r2SCAN on HSE06 geometries run on β-Ga2O3 [C2/m], Ge on Ga's site next to Zn on Ga's site, charge +1, spin 1/2, on the Ga site with 4 O at a mean 1.84 Å and the Ga site with 4 O at a mean 1.84 Å, about C1 symmetry finished: net spin on all the Ga atoms = -0.02 electrons, net spin on all the Ge atoms = 0.00 electrons, net spin on all the O atoms = 1.01 electrons, net spin on all the Zn atoms = 0.01 electrons
DD-PBE0 on HSE06 geometries run on wurtzite gallium(III) nitride [P63mc, no. 186], P_{N}–Mg_{Ga}, charge 0, spin 1/2, about C3v symmetry finished: net spin on all the Ga atoms = 0.04 electrons, net spin on all the Mg atoms = 0.05 electrons, net spin on all the N atoms = 0.38 electrons, net spin on all the P atoms = 0.53 electrons
PBEsol on HSE06 geometries run on bixbyite indium(III) oxide, Mo_{In}–Ga_{In}, charge +1, spin 1, on the In site with 6 O at a mean 2.18 Å and the In site with 6 O at a mean 2.19 Å, about C1 symmetry (remark: not a gapped ground state in this method) finished: net spin on all the Ga atoms = 0.02 electrons, net spin on all the In atoms = 0.18 electrons, net spin on all the Mo atoms = 1.31 electrons, net spin on all the O atoms = 0.50 electrons
DD-PBE0 on HSE06 geometries run on cubic gallium(III) phosphide, Zn_{Ga}–O_{P}, charge -1, spin 1/2, about Cs symmetry (remark: this charge is never the stable one) finished: net spin on all the Ga atoms = 0.55 electrons, net spin on all the O atoms = 0.10 electrons, net spin on all the P atoms = 0.33 electrons, net spin on all the Zn atoms = 0.02 electrons
PBEsol on HSE06 geometries run on InGaZnO4 [P2/m], N on O's site next to a vacancy of In, Ga and Zn ordered in rows, charge -1, spin 1/2, on the In site with 6 O at a mean 2.19 Å and the O site with 1 Ga and 3 In at a mean 2.15 Å, about C1 symmetry (remark: this charge is never the stable one) finished: net spin on all the Ga atoms = 0.00 electrons, net spin on all the In atoms = 0.01 electrons, net spin on all the N atoms = 0.63 electrons, net spin on all the O atoms = 0.35 electrons, net spin on all the Zn atoms = 0.01 electrons